Simulation summary

r2SCAN+rVV10 predicts that the band of the B-O stretch of OH bonded to B (mixed with the B-O stretch of O bonded to B and Si; one mode per cell) at the reacting site after the step B-O-H* + Hf(NMe2)4 → B-O-Hf(NMe2)3* + HNMe2 (earlier: BCl3 binds at O-H and loses Cl as HCl, then H2O replaces the grafted group's Cl with OH, releasing HCl (twice)) on α-cristobalite SiO2(101) with 4.9 single silanols per nm² (1.6 nm² cell) (remark: not checked against measurements; the product may have lower forms) has a surface-normal component of the infrared intensity per cell of 80 km/mol.